{"compound": "VMnCo4Ga2", "space_group": "No. 166", "method": "r²SCAN", "density of electronic states g(E) within roughly 0.4 eV on either side of the Fermi level [states/eV per atom]": 0.466, "electron spin polarization in an energy window around EF [%]": 41.90, "largest atomic spin magnetic moment [Bohr magnetons]": 3.300}
{"compound": "BaTa3NbO6", "space_group": "No. 47", "method": "SevenNet-l3i5 (machine-learned potential)", "mean atomic volume [A^3/atom]": 13.5}
{"compound": "cadmium(II) oxide (CdO)", "space_group": "No. 225", "system": "Br(O), 1 in 16", "method": "r²SCAN", "a-axis length [Å]": 4.809, "⟨dNN⟩ (dopant site, 6-fold coordination) [Å]": 2.634, "atomic volume change ΔΩ/Ω0 [%]": 5.452}
{"compound": "dicobalt boride (Co2B)", "space_group": "No. 140", "system": "Ir(Co), 1 in 16", "method": "r²SCAN", "density of electronic states g(E) within roughly 0.4 eV on either side of the Fermi level [states/eV per atom]": 0.698, "electron spin polarization in an energy window around EF [%]": -55.97, "net μ_spin per cell [Bohr magnetons]": 20.44, "largest atomic spin magnetic moment [Bohr magnetons]": 1.510}
{"compound": "dirubidium tetrachlorochromate (Rb2CrCl4)", "space_group": "No. 139", "system": "(001) face, 7.9 Å film", "method": "HSE", "ionization energy [eV]": 2.97}
{"compound": "beta-B2O3", "space_group": "Cmc21", "system": "(010) surface, 4.6 Å film", "method": "r²SCAN", "E_vac − E_CBM [eV]": 0.96}
{"compound": "β-RhBi2", "system": "neutral V(Rh) (site 2 of 2), 24-atom cell", "method": "v2-sregTM", "density of electronic states g(E) within roughly 0.4 eV on either side of the Fermi level [states/eV per atom]": 0.386}
{"compound": "Mn3Sb", "system": "film with its surfaces parallel to the (111) planes, about 9 Å thick", "method": "r²SCAN", "net magnetization [μ_B/atom]": 2.09}